TiNi2Si2 [I4/mmm], Al atom occupying a Si lattice site, 25% Al doping by HSE12 → D(E) averaged from about 0.4 eV below to about 0.4 eV above E_F 0.457 states/eV per atom
Ni2Ge [P63/mmc], Mg atom occupying a Ge lattice site, 1 of 12 replaced by hybrid DFT (HSE06) (remark: doubtful: a missing or small moment may come from starting with too little spin, or none) → D(E) averaged from about 0.4 eV below to about 0.4 eV above E_F 0.390 states/eV per atom